Calculated properties

GeI3 (R-3, #148), biaxial ε∥ = -3%, (10-10) plane by PBEsol+D3 → volume per atom 37.0 Å3/atom
TaCo6Ag5 (Cmmm, #65) by PET-OMat-S (machine-learned potential) → volume per atom 14.3 Å3/atom
YGaN2 (R-3m, #166) by r2SCAN-L → volume per atom 12.0 Å3/atom
Be3Hg3SeTe5 (P3m1, #156), uniaxial strain ε = +2% along [0001] by r²SCAN → volume per atom 28.0 Å3/atom
Sr4Zr3O10 (I4/mmm, #139), uniaxial strain ε = +2% along [100] by SevenNet-l3i5+D3(BJ) (machine-learned potential) → volume per atom 15.2 Å3/atom
Pb5S2SeTe2 (I4mm, #107), under an applied pressure of 2 GPa by r²SCAN → volume per atom 29.8 Å3/atom
In7GaTe3Se5 (P3m1, #156) by rev-vdW-DF2 → volume per atom 31.7 Å3/atom
ScNbCoZn (P4mm, #99) by MACE-MPA-0 (machine-learned potential) → volume per atom 15.9 Å3/atom
InAlSb2 (R3m, #160), biaxial ε∥ = +1%, (0001) plane by r²SCAN → volume per atom 32.7 Å3/atom
Cr13Sn3 (Pm-3m, #221) by PET-OMat-S (machine-learned potential) → volume per atom 14.1 Å3/atom
ZnHgAs2P2 (P1), C2 order with 67% unlike pairs by PET-MAD-S 1.6 (machine-learned potential) → volume per atom 22.4 Å3/atom
sodium indate (R-3m, #166) by SevenNet-l3i5 (machine-learned potential) → volume per atom 12.9 Å3/atom
Mg2Hg3Te5 (I-4m2, #119) by HSE06 → volume per atom 34.7 Å3/atom
Pt10PbSi (Pmmm) by PBEsol → volume per atom 15.4 Å3/atom
PtPdGeSi (Pm) by BLYP → volume per atom 17.4 Å3/atom
RbCl2 (I4/mmm), +3% biaxial strain in the (110) plane by r²SCAN → volume per atom 37.5 Å3/atom
InAg2Sn4 (C2/m, #12) by rev-vdW-DF2 → volume per atom 26.6 Å3/atom
Ca8Pd5AuZn2 (Fmm2, #42), ordered Fmm2 structure with 50% unlike-atom pairs by r²SCAN → volume per atom 24.3 Å3/atom
AgZn2GaS4 (C2, #5) by r²SCAN → volume per atom 20.5 Å3/atom
TeSe2 (R-3m, #166) by SevenNet-l3i5+D3(BJ) (machine-learned potential) (remark: doubtful: it relaxed to a cell whose proportions differ from the given one's by over 8%) → volume per atom 25.5 Å3/atom
Ba2VO3H (Immm, #71) by PET-OMat-S (machine-learned potential) → volume per atom 15.7 Å3/atom
NbMoO5 (Amm2, #38), under an applied pressure of 2 GPa by r²SCAN → volume per atom 13.4 Å3/atom
X2-scandium oxyorthosilicate, biaxial ε∥ = +1.5%, (001) plane by rigid-ion Morse (force field) → volume per atom 12.3 Å3/atom
Sr2FeAsO6 (I4/m, #87), spin-restricted by LDA → volume per atom 10.6 Å3/atom